bare CoSi2(111), ending in a Si-Co-Si trilayer, surface Co atom (bonded to 7 Si, and to In of the adsorbate; 0.6 Å below the adsorbate-free surface's top heavy atom) beside intact adsorbed InMe3, coverage 0.91 per nm² by r2SCAN+rVV10 (remark: at best metastable, as a reacted form is lower) -> Co-Si bond length (min) 2.25 Å, maximum bond distance r_max(Co–Si) 2.31 Å, length of the Co-In bond to the adsorbed species 2.98 Å